compound  symmetry  method  vibrational free energy at 50 K [meV/atom]  vibrational free energy at 100 K [meV/atom]  vibrational free energy at 200 K [meV/atom]  vibrational free energy at 298 K [meV/atom]  vibrational free energy at 600 K [meV/atom]  vibrational free energy at 1000 K [meV/atom]
Y2MgVO6  P21/c  r2SCAN+U  67  66  59  44  -37  -200
Ca3O12Te2Zn3 garnet  -  DFT-r2SCAN  67  65  57  41  -44  -212
As3FeO9  Cc  r2SCAN+U  77  75  66  49  -35  -200
MgNi2O3 (magnesium nickel oxide)  P-3m1  r2SCAN+U  65  65  58  45  -34  -194
CaY2S4 (calcium yttrium sulfide)  Pnma  DFT-r2SCAN  36  33  18  -8  -130  -351
Fe4O5  Cmcm  r2SCAN+U  60  59  50  34  -54  -226
Mg6ZnVO8 (magnesium zinc vanadium oxide)  P4/mmm  r2SCAN+U  70  69  64  52  -21  -174
double perovskite Ca2O6OsSc  -  DFT-r2SCAN  64  63  55  39  -47  -216